{"compound": "ordered Ta0.25Nb0.75S2", "space_group": "Cmmm, #65", "system": "(100) face, 4.2 Å film", "method": "DFT-PBEsol", "work function [eV]": 5.40}
{"compound": "W3MoS5Se3", "space_group": "Cm", "system": "neutral S vacancy (site 5 of 5), 24-atom cell", "method": "hybrid DFT (HSE06)", "theoretical widest gap near the Fermi level [eV]": 0.772, "theoretical gap between filled and empty levels [eV]": 0.772}
{"compound": "ZrO2", "space_group": "Pca2_1, #29", "system": "(100) face, 7.9 Å film", "method": "DFT-PBE", "theoretical band gap [eV]": 3.64, "observed": "bulk ZrO2 (phase not stated): band gap 5.8 eV (indirect)"}
{"compound": "Cd3Hg2S3Se2", "space_group": "R3m, #160", "system": "(11-20) face, 8.6 Å film", "method": "DFT (r2SCAN)", "surface energy [J/m²]": 0.31}
{"compound": "InGaPAs", "space_group": "P3m1, #156", "system": "Ge substitutional on Ga (next to 4 As), 1 in 9", "method": "DFT-PBEsol", "remark": "doubtful", "substitution energy [eV]": 1.14}
{"compound": "NiCu2Al4", "space_group": "R3m", "method": "RPBE", "density of states within about 0.4 eV of the Fermi level [states/eV per atom]": 0.436}
{"compound": "SiS2-type BeCl2", "system": "Se substitutional on Cl, 5% Se", "method": "PBE+D3(BJ)", "net spin moment of the cell [μB]": 1.001, "largest spin moment on one atom [μB]": 0.518}
{"compound": "Ru", "method": "DFT (LDA)", "lattice constant a [Å]": 2.676, "lattice constant c [Å]": 4.220, "density [g/cm³]": 12.82, "mean distance to the nearest neighbour [Å]": 2.615, "shortest distance between two atoms [Å]": 2.615, "observed": "a = 2.705, c = 4.281 Å (hcp (A3), 293 K), density 12.41 g/cm³ (hcp, 298 K, uncertain)"}
{"compound": "WSSe", "space_group": "Cm, #8", "system": "sheet, 1 layer", "method": "PBE+D3(BJ)", "mean distance to the nearest neighbour [Å]": 2.450, "height between the outermost atoms [Å]": 3.405, "lattice constant a [Å]": 3.222, "lattice constant b [Å]": 5.572}
{"compound": "layered hexagonal AlN", "space_group": "P6_3/mmc, #194", "system": "(10-10) face, 8.6 Å film", "method": "DFT-PBE", "surface energy [J/m²]": 1.84}
{"compound": "Sn2PbSiGe4", "space_group": "Pm, #6", "method": "PET-MAD-S 1.6 (machine-learned potential)", "shear modulus (Hill average) [GPa]": 28.96, "Young's modulus (Hill average) [GPa]": 73.51, "highest zone-centre vibration of the computed cell [cm⁻¹]": 342.7, "energy of mixing from SnSiGe2 and SnPbGe2 in the Pm structure [meV/atom]": 35.84, "Poisson's ratio (Hill average)": 0.269, "longitudinal speed of sound in a polycrystal [km/s]": 4.011}
{"compound": "ordered AlSe0.5S0.5", "space_group": "Pmn2_1, #31", "system": "neutral Al vacancy defect (next to 1 Al and 3 S), 32-atom cell, from the pure elements", "method": "DFT-PBE", "defect formation energy [eV]": 2.90}